Simulation summary

We ran DFT-r2SCAN on B2 Ba1 Se4 (I4/m, tetragonal) and found that its ratio of bulk to shear moduli (K/G) is 3.13, its longitudinal sound velocity v_L is 2.87 km s⁻¹, its v_t is 1.36 km s⁻¹, its mean sound speed is 1.53 km s⁻¹, its characteristic Debye temperature Θ is 157 K and its minimum lattice thermal conductivity κ_min is 0.37 W m⁻¹ K⁻¹.

We ran r2SCAN+rVV10 on Sr2BiAs2 (P4/mbm) (remark: metallic, and in good metals electrons carry most of the heat) and found that its ratio of bulk to shear moduli (K/G) is 2.00, its longitudinal sound velocity v_L is 3.61 km s⁻¹, its v_t is 1.98 km s⁻¹, its mean sound speed is 2.21 km s⁻¹, its characteristic Debye temperature Θ is 215 K and its minimum lattice thermal conductivity κ_min is 0.45 W m⁻¹ K⁻¹.

We ran DFT-r2SCAN on Mg2 Pt9 Ru1 (P4/mmm, tetragonal) (remark: metallic, and in good metals electrons carry most of the heat) and found that its ratio of bulk to shear moduli (K/G) is 2.32, its longitudinal sound velocity v_L is 4.43 km s⁻¹, its v_t is 2.32 km s⁻¹, its mean sound speed is 2.59 km s⁻¹, its characteristic Debye temperature Θ is 312 K and its minimum lattice thermal conductivity κ_min is 0.82 W m⁻¹ K⁻¹.

We ran DFT-r2SCAN on Cr4 Ga6 Se15 (Cm, monoclinic) and found that its ratio of bulk to shear moduli (K/G) is 1.81, its longitudinal sound velocity v_L is 3.96 km s⁻¹, its v_t is 2.23 km s⁻¹, its mean sound speed is 2.48 km s⁻¹, its characteristic Debye temperature Θ is 258 K and its minimum lattice thermal conductivity κ_min is 0.57 W m⁻¹ K⁻¹.

When Ca2 Ge3 Ni1 (Pmm2, orthorhombic) is calculated with DFT-r2SCAN (remark: metallic, and in good metals electrons carry most of the heat), the ratio of bulk to shear moduli (K/G) is 1.75, the longitudinal sound velocity v_L is 4.96 km s⁻¹, the v_t is 2.83 km s⁻¹, the mean sound speed is 3.14 km s⁻¹, the characteristic Debye temperature Θ is 338 K and the minimum lattice thermal conductivity κ_min is 0.77 W m⁻¹ K⁻¹.

When La1 Pt3 Si1 (P4mm, tetragonal) is calculated with DFT-r2SCAN (remark: metallic, and in good metals electrons carry most of the heat), the ratio of bulk to shear moduli (K/G) is 2.73, the longitudinal sound velocity v_L is 4.18 km s⁻¹, the v_t is 2.07 km s⁻¹, the mean sound speed is 2.33 km s⁻¹, the characteristic Debye temperature Θ is 261 K and the minimum lattice thermal conductivity κ_min is 0.66 W m⁻¹ K⁻¹. Measurements on it find a Debye temperature of 255 K (calorimetric, specific heat).

We ran r2SCAN+rVV10 on Bi4 La2 Ni1 (P4̄m2, tetragonal) (remark: metallic, and in good metals electrons carry most of the heat) and found that its ratio of bulk to shear moduli (K/G) is 1.99, its longitudinal sound velocity v_L is 3.31 km s⁻¹, its v_t is 1.82 km s⁻¹, its mean sound speed is 2.03 km s⁻¹, its characteristic Debye temperature Θ is 196 K and its minimum lattice thermal conductivity κ_min is 0.41 W m⁻¹ K⁻¹.

When Ga3 Ir4 Mn1 Y2 (P4̄m2, tetragonal) is calculated with DFT-r2SCAN (remark: metallic, and in good metals electrons carry most of the heat), the ratio of bulk to shear moduli (K/G) is 4.52, the longitudinal sound velocity v_L is 4.17 km s⁻¹, the v_t is 1.72 km s⁻¹, the mean sound speed is 1.95 km s⁻¹, the characteristic Debye temperature Θ is 222 K and the minimum lattice thermal conductivity κ_min is 0.62 W m⁻¹ K⁻¹.

We ran DFT-r2SCAN on Cu4 Ga2 Ti3 (C2/m, monoclinic) (remark: metallic, and in good metals electrons carry most of the heat) and found that its ratio of bulk to shear moduli (K/G) is 1.99, its longitudinal sound velocity v_L is 5.65 km s⁻¹, its v_t is 3.10 km s⁻¹, its mean sound speed is 3.46 km s⁻¹, its characteristic Debye temperature Θ is 428 K and its minimum lattice thermal conductivity κ_min is 1.1 W m⁻¹ K⁻¹.

We ran DFT-r2SCAN on As2 Sc1 Y1 (R3̄m, rhombohedral) (remark: metallic, and in good metals electrons carry most of the heat) and found that its ratio of bulk to shear moduli (K/G) is 1.48, its longitudinal sound velocity v_L is 5.60 km s⁻¹, its v_t is 3.34 km s⁻¹, its mean sound speed is 3.70 km s⁻¹, its characteristic Debye temperature Θ is 390 K and its minimum lattice thermal conductivity κ_min is 0.86 W m⁻¹ K⁻¹.

When Sn1 Te1 Y2 (R3̄m, rhombohedral) is calculated with r2SCAN+rVV10 (remark: metallic, and in good metals electrons carry most of the heat), the ratio of bulk to shear moduli (K/G) is 1.69, the longitudinal sound velocity v_L is 4.20 km s⁻¹, the v_t is 2.41 km s⁻¹, the mean sound speed is 2.68 km s⁻¹, the characteristic Debye temperature Θ is 257 K and the minimum lattice thermal conductivity κ_min is 0.52 W m⁻¹ K⁻¹.

We ran DFT-r2SCAN on Cu1 Hf2 Zn1 (Fm3̄m, cubic) (remark: metallic, and in good metals electrons carry most of the heat) and found that its ratio of bulk to shear moduli (K/G) is 2.87, its longitudinal sound velocity v_L is 4.05 km s⁻¹, its v_t is 1.97 km s⁻¹, its mean sound speed is 2.22 km s⁻¹, its characteristic Debye temperature Θ is 255 K and its minimum lattice thermal conductivity κ_min is 0.67 W m⁻¹ K⁻¹.

When Au1 Ga1 P1 Pd4 (P4/mmm, tetragonal) is calculated with DFT-r2SCAN (remark: metallic, and in good metals electrons carry most of the heat), the ratio of bulk to shear moduli (K/G) is 3.68, the longitudinal sound velocity v_L is 4.54 km s⁻¹, the v_t is 2.03 km s⁻¹, the mean sound speed is 2.29 km s⁻¹, the characteristic Debye temperature Θ is 275 K and the minimum lattice thermal conductivity κ_min is 0.78 W m⁻¹ K⁻¹.

When Ba3 In4 Rh4 (I4̄3m, cubic) is calculated with DFT-r2SCAN (remark: metallic, and in good metals electrons carry most of the heat), the ratio of bulk to shear moduli (K/G) is 2.65, the longitudinal sound velocity v_L is 3.76 km s⁻¹, the v_t is 1.89 km s⁻¹, the mean sound speed is 2.12 km s⁻¹, the characteristic Debye temperature Θ is 213 K and the minimum lattice thermal conductivity κ_min is 0.48 W m⁻¹ K⁻¹.

When Ca2MgS3 (Immm) is calculated with DFT-r2SCAN, the ratio of bulk to shear moduli (K/G) is 1.48, the longitudinal sound velocity v_L is 6.92 km s⁻¹, the v_t is 4.12 km s⁻¹, the mean sound speed is 4.57 km s⁻¹, the characteristic Debye temperature Θ is 490 K and the minimum lattice thermal conductivity κ_min is 1.1 W m⁻¹ K⁻¹.

We ran r2SCAN+rVV10 on Ba2 In1 Mn1 Se5 (Cmc2₁, orthorhombic) (remark: metallic, and in good metals electrons carry most of the heat) and found that its ratio of bulk to shear moduli (K/G) is 3.19, its longitudinal sound velocity v_L is 3.24 km s⁻¹, its v_t is 1.52 km s⁻¹, its mean sound speed is 1.71 km s⁻¹, its characteristic Debye temperature Θ is 168 K and its minimum lattice thermal conductivity κ_min is 0.38 W m⁻¹ K⁻¹.

When BaAuSn2 (Cmcm) is calculated with DFT-r2SCAN (remark: metallic, and in good metals electrons carry most of the heat), the ratio of bulk to shear moduli (K/G) is 2.09, the longitudinal sound velocity v_L is 3.26 km s⁻¹, the v_t is 1.76 km s⁻¹, the mean sound speed is 1.97 km s⁻¹, the characteristic Debye temperature Θ is 190 K and the minimum lattice thermal conductivity κ_min is 0.40 W m⁻¹ K⁻¹.

When As2 Ge1 La6 Te3 (C2/m, monoclinic) is calculated with r2SCAN+rVV10 (remark: metallic, and in good metals electrons carry most of the heat), the ratio of bulk to shear moduli (K/G) is 1.76, the longitudinal sound velocity v_L is 4.23 km s⁻¹, the v_t is 2.40 km s⁻¹, the mean sound speed is 2.67 km s⁻¹, the characteristic Debye temperature Θ is 251 K and the minimum lattice thermal conductivity κ_min is 0.50 W m⁻¹ K⁻¹.

When Ca1 Ni4 Sc1 (F4̄3m, cubic) is calculated with DFT-r2SCAN (remark: metallic, and in good metals electrons carry most of the heat), the ratio of bulk to shear moduli (K/G) is 2.70, the longitudinal sound velocity v_L is 5.51 km s⁻¹, the v_t is 2.74 km s⁻¹, the mean sound speed is 3.08 km s⁻¹, the characteristic Debye temperature Θ is 379 K and the minimum lattice thermal conductivity κ_min is 1.0 W m⁻¹ K⁻¹.

When cooperite (PtS) is calculated with DFT-r2SCAN, the ratio of bulk to shear moduli (K/G) is 4.04, the longitudinal sound velocity v_L is 4.36 km s⁻¹, the v_t is 1.88 km s⁻¹, the mean sound speed is 2.12 km s⁻¹, the characteristic Debye temperature Θ is 238 K and the minimum lattice thermal conductivity κ_min is 0.64 W m⁻¹ K⁻¹.

When B1 Ba1 Mn1 O4 (Pnma, orthorhombic) is calculated with r2SCAN+U, the ratio of bulk to shear moduli (K/G) is 2.32, the longitudinal sound velocity v_L is 5.43 km s⁻¹, the v_t is 2.84 km s⁻¹, the mean sound speed is 3.17 km s⁻¹, the characteristic Debye temperature Θ is 404 K and the minimum lattice thermal conductivity κ_min is 1.1 W m⁻¹ K⁻¹.

When Ag2 In1 Sc2 (P4/mbm, tetragonal) is calculated with DFT-r2SCAN (remark: metallic, and in good metals electrons carry most of the heat), the ratio of bulk to shear moduli (K/G) is 2.24, the longitudinal sound velocity v_L is 4.48 km s⁻¹, the v_t is 2.37 km s⁻¹, the mean sound speed is 2.64 km s⁻¹, the characteristic Debye temperature Θ is 287 K and the minimum lattice thermal conductivity κ_min is 0.68 W m⁻¹ K⁻¹.

We ran DFT-r2SCAN on SrRhP (P213) (remark: metallic, and in good metals electrons carry most of the heat) and found that its ratio of bulk to shear moduli (K/G) is 3.32, its longitudinal sound velocity v_L is 4.80 km s⁻¹, its v_t is 2.23 km s⁻¹, its mean sound speed is 2.51 km s⁻¹, its characteristic Debye temperature Θ is 270 K and its minimum lattice thermal conductivity κ_min is 0.67 W m⁻¹ K⁻¹.

When Ag1 Ca1 Mg3 (Cmmm, orthorhombic) is calculated with DFT-r2SCAN (remark: metallic, and in good metals electrons carry most of the heat), the ratio of bulk to shear moduli (K/G) is 1.82, the longitudinal sound velocity v_L is 4.80 km s⁻¹, the v_t is 2.70 km s⁻¹, the mean sound speed is 3.01 km s⁻¹, the characteristic Debye temperature Θ is 308 K and the minimum lattice thermal conductivity κ_min is 0.67 W m⁻¹ K⁻¹.